Simulation summary

1. tetragonal AgHfRh2 (space group P4/mmm): r2SCAN+SOC electronic DOS in a window of about ±0.4 eV centered on the Fermi energy 0.804 states/eV per atom
2. orthorhombic Al5GaNi6 (space group Cmmm): PBEsol lowest zone-center optical phonon frequency (negative if imaginary) 80.50 cm-1
3. B2 RuTi, Ni_Ti center, sublattice concentration 1/16: optB86b-vdW electronic DOS in a window of about ±0.4 eV centered on the Fermi energy 0.456 states/eV per atom, spin polarization near the Fermi level -8.83 %, M_tot per cell 1.401 μ_B, highest spin moment of any atom 0.612 μ_B
4. cubic Al2LaSc (space group Fm-3m), neutral Sc_Al center, supercell size: 32 atoms, reference: pure elements: r2SCAN+SOC ΔEf 0.71 eV